DFT results

| Formula | Space group | Case | Method | Remark | Result |
|---|---|---|---|---|---|
| monoclinic Ni3PtSi4Ti4 | Pm, monoclinic | -2.4% biaxial strain in the (001) plane | CHGNet 0.3.0 (machine-learned potential) | - | E_strain 5.334 meV atom⁻¹; mean in-plane stress σ_∥ (positive = tensile) -2.700 GPa |
| monoclinic GeSi7 | Pm, monoclinic | - | PBE | - | V/N 20.9 Å3/atom |
| rhombohedral O6SrV3 | R3m, rhombohedral | - | r2SCAN | - | computed k-mesh bandgap (can be wider than the actual bandgap, values under 0.1 eV given as 0) 0.00 eV |
| rhombohedral Al2O6SrZr | R32, rhombohedral | - | rigid-ion Morse (force field) | without LO-TO splitting | top zone-centre optical mode 903 cm^-1 |
| rutile CrO2 | P42/mnm | +1.5% uniaxial strain along [001], other dimensions held | PBEsol | - | average nearest-neighbor distance ⟨d_NN⟩ 1.890 angstrom; minimum first-shell coordination distance d_min of O 1.890 angstrom; first-shell O bond distance (max.) 1.907 angstrom |
| tetragonal O5SbTa | I4mm, tetragonal | - | SevenNet-l3i5 (machine-learned potential) | - | V/N 18.9 Å3/atom |
| orthorhombic Ni2Pd | Immm, orthorhombic | - | PBE | - | V/N 12.5 Å3/atom |
| orthorhombic FeSb2 | Pnnm, orthorhombic | - | PBEsol | doubtful | electronic density of states near the Fermi level (within about 0.2 eV) 0.450 states/eV per atom |
| rhombohedral AsBInN | R3m, rhombohedral | - | PBE | - | V/N 15.3 Å3/atom |
| trigonal Co3IrRu3 | P3m1, trigonal | -2% uniaxial strain along [0001] | PBE | - | electronic density of states near the Fermi level (within about 0.4 eV) 1.115 states/eV per atom; spin polarization near E_F -13.79 %; largest on-site spin moment 1.707 Bohr magnetons; E_strain 6.560 meV atom⁻¹; longitudinal stress in uniaxial tension (+) or compression (−) -7.987 GPa |
| trigonal N3Ru2Zr | P-3m1, trigonal | - | PBE | - | electronic density of states near the Fermi level (within about 0.4 eV) 0.641 states/eV per atom |
| MoReSe4 | - | sheet, +1.6% uniaxial strain in its plane, at right angles to a shortest lattice vector, other dimensions held | PBE | - | average nearest-neighbor distance ⟨d_NN⟩ 2.527 angstrom; vertical height h between the lowest and highest atoms 3.552 angstrom; minimum first-shell coordination distance d_min of Mo 2.538 angstrom; first-shell Mo bond distance (max.) 2.622 angstrom |
| orthorhombic AgAl2Ni | Pmm2, orthorhombic | at 16 GPa | LDA | - | V/N 12.5 Å3/atom |
| tetragonal CsF2Na | P4/mmm, tetragonal | - | HSE06@PBE | - | computed electronic band gap 5.89 eV |
| trigonal In4SSe3 | P3m1, trigonal | - | PBE+D3(BJ) | - | V/N 28.6 Å3/atom |
| monoclinic Co2RhRu | C2/m, monoclinic | -1% biaxial strain in the (100) plane | PBE | - | cell parameter a 8.544 angstrom; lattice constant b 2.597 angstrom; cell length c 4.515 angstrom; crystallographic density D_x 10.83 g/cm³; average nearest-neighbor distance ⟨d_NN⟩ 2.571 angstrom; minimum first-shell coordination distance d_min of Rh 2.587 angstrom |
| rhombohedral AsBiFe2O6 | R3, rhombohedral | +2% biaxial strain in the (0001) plane | PBEsol | doubtful | E_strain 7.417 meV atom⁻¹ |
| orthorhombic Al2N4ScY | Pmm2, orthorhombic | -2.25% biaxial strain in the (100) plane | LAK | - | m_h* (harmonic average over directions) 0.549 m0 |
| monoclinic CuO2Zn | C2/m, monoclinic | - | r2SCAN+D3(BJ) | - | electronic density of states near the Fermi level (within about 0.2 eV) 0.559 states/eV per atom |
| tetragonal CN8Si5 | I-4, tetragonal | - | PET-MAD-S 1.6 (machine-learned potential) | - | bulk modulus K 280 GPa |
| orthorhombic Rb2S3 | Cmc21, orthorhombic | +1% biaxial strain in the (100) plane | PBE | - | conduction-band effective mass 0.67 m0 |
| trigonal NbSSe3W | P3m1, trigonal | - | PBE | - | electronic density of states near the Fermi level (within about 0.2 eV) 0.446 states/eV per atom |
| rhombohedral Co3GeMoSi3 | R3, rhombohedral | at 6 GPa | PBEsol | - | dilatation ΔV/V -2.759 % |
| trigonal AlAu4Ga3O8 | P-3m1, trigonal | - | MACE-MPA-0 (machine-learned potential) | - | V/N 12.3 Å3/atom |